DFT results

melt-quenched amorphous Fe₀.₇₂Co₀.₁₈P₀.₁
functional: r2SCAN meta-GGA
remark: a learned potential made the glass; some cells are partly ordered
harmonic heat capacity (500 K): 0.447 J/(g K)
harmonic heat capacity (600 K): 0.452 J/(g K)

glassy Ta₀.₇₁N₀.₂₉
functional: r2SCAN meta-GGA
remark: a learned potential made the glass; some cells are partly ordered
harmonic heat capacity (500 K): 0.177 J/(g K)
harmonic heat capacity (600 K): 0.180 J/(g K)

glassy Se₀.₇₂Ge₀.₂₃Ga₀.₀₅
functional: r2SCAN+rVV10
remark: a learned potential made the glass
harmonic heat capacity (100 K): 0.218 J/(g K)
harmonic heat capacity (150 K): 0.263 J/(g K)
harmonic heat capacity (200 K): 0.286 J/(g K)
harmonic heat capacity (250 K): 0.298 J/(g K)
harmonic heat capacity (300 K): 0.305 J/(g K)
harmonic heat capacity (400 K): 0.313 J/(g K)

amorphous Ti10Te90 oxide
functional: r2SCAN+rVV10
remark: a learned potential made the glass
harmonic heat capacity (500 K): 0.445 J/(g K)
harmonic heat capacity (600 K): 0.459 J/(g K)

melt-quenched amorphous Fe₀.₈₃P₀.₁C₀.₀₇
functional: r2SCAN meta-GGA
remark: a learned potential made the glass; some cells are partly ordered
harmonic heat capacity (500 K): 0.475 J/(g K)
harmonic heat capacity (600 K): 0.481 J/(g K)

amorphous Al48Hf42Si5Zr5 oxynitride with 33% N
functional: r2SCAN+rVV10
remark: a learned potential made the glass
harmonic heat capacity (500 K): 0.460 J/(g K)
harmonic heat capacity (600 K): 0.481 J/(g K)

glassy La₀.₄₃Ga₀.₃₇Nb₀.₂O₁.₇
functional: r2SCAN+rVV10
remark: a learned potential made the glass
harmonic heat capacity (100 K): 0.187 J/(g K)
harmonic heat capacity (150 K): 0.268 J/(g K)
harmonic heat capacity (200 K): 0.327 J/(g K)
harmonic heat capacity (250 K): 0.371 J/(g K)
harmonic heat capacity (300 K): 0.402 J/(g K)
harmonic heat capacity (400 K): 0.442 J/(g K)

glassy Hf₀.₈₂Lu₀.₁₈Ox
functional: r2SCAN+rVV10
remark: a learned potential made the glass
harmonic heat capacity (500 K): 0.313 J/(g K)
harmonic heat capacity (600 K): 0.323 J/(g K)

glassy Sb₀.₄S₀.₃₆Te₀.₂₄
functional: r2SCAN+rVV10
remark: a learned potential made the glass
harmonic heat capacity (100 K): 0.197 J/(g K)
harmonic heat capacity (150 K): 0.230 J/(g K)
harmonic heat capacity (200 K): 0.247 J/(g K)
harmonic heat capacity (250 K): 0.256 J/(g K)
harmonic heat capacity (300 K): 0.261 J/(g K)
harmonic heat capacity (400 K): 0.267 J/(g K)

melt-quenched amorphous Fe₀.₇₃B₀.₁₆Cr₀.₀₆Si₀.₀₅
functional: r2SCAN meta-GGA
remark: a learned potential made the glass
harmonic heat capacity (100 K): 0.237 J/(g K)
harmonic heat capacity (150 K): 0.338 J/(g K)
harmonic heat capacity (200 K): 0.399 J/(g K)
harmonic heat capacity (250 K): 0.436 J/(g K)
harmonic heat capacity (300 K): 0.460 J/(g K)
harmonic heat capacity (400 K): 0.487 J/(g K)

amorphous Si77Mg23 oxide
functional: r2SCAN+rVV10
remark: a learned potential made the glass
harmonic heat capacity (100 K): 0.273 J/(g K)
harmonic heat capacity (150 K): 0.432 J/(g K)
harmonic heat capacity (200 K): 0.564 J/(g K)
harmonic heat capacity (250 K): 0.673 J/(g K)
harmonic heat capacity (300 K): 0.764 J/(g K)
harmonic heat capacity (400 K): 0.900 J/(g K)

glassy CH (atomic ratio C:H = 74:26, ρ = 2.630 g/cm³)
functional: r2SCAN+rVV10
remark: a learned potential made the glass; the glass is under strong stress
harmonic heat capacity (500 K): 1.39 J/(g K)
harmonic heat capacity (600 K): 1.62 J/(g K)